DFT results

- Rb2AgAsF6 [Fm-3m], on the lattice of Rb2NaAsF6: evGW0@r²SCAN calculated E_gap 4.5 eV
- Pd3InSnBi [R3]: MACE-MPA-0 (machine-learned potential) compression modulus 68 GPa